Computed values

Q: What does rev-vdW-DF2 give for H$_{2}$O on (CH$_{3}$)$_{3}$CN/Mo(110) at a precoverage of 2.9 (CH$_{3}$)$_{3}$CN/nm² (supercell area of 1.75 nm²)?
A: The shortest bond from adsorbate O to surface Mo is 2.37 Å and the O-H bond length within the adsorbate is 0.98 Å.